Simulation summary

Co(acac)3/SiH3N(CH3)2 thermal ALD process for CoSi on CoSi(100) with mixed Co/Si termination, doses: 10 Pa for 2 s then 100 Pa for 10 s, with 5 s purges, acac: acetylacetonate
functional: a mean-field microkinetic model on rev-vdW-DF2 (worse than guessing on published processes)
remark: this model missed its lab check; the model has no sink for the precursor's carbon, so any that stays limits growth; no growth of CoSi, with solid C favoured; that may be false, as this functional puts deposition too far uphill
net growth per cycle (GPC) of Co at 300 °C: 0.00 atoms/nm²
net growth per cycle (GPC) of Si at 300 °C: 0.00 atoms/nm²
net growth per cycle (GPC) of Co at 400 °C: 0.00 atoms/nm²
net growth per cycle (GPC) of Si at 400 °C: 0.00 atoms/nm²

thermal ALD recipe for CoSi2 on silicon-terminated CoSi2(111) with CoCl2·TMEDA dosed before SiH3N(CH3)2, doses: 10 Pa for 2 s then 100 Pa for 10 s, with 5 s purges, tmeda: tetramethylethylenediamine
functional: a mean-field microkinetic model on optB88-vdW//rev-vdW-DF2 (worse than guessing on published processes)
remark: this model missed its lab check; growth from the precursor alone may be false; the precursor already loosens a ligand as it lands; the model has no sink for the precursor's carbon, so any that stays limits growth; some by-products' volatility is assumed; saturation is unsure, as dense layers rebuild the surface; self-limited growth, off the film's composition, with solid C favoured
net growth per cycle (GPC) of Co at 200 °C: 0.49 atoms/nm²
net growth per cycle (GPC) of Si at 200 °C: 0.50 atoms/nm²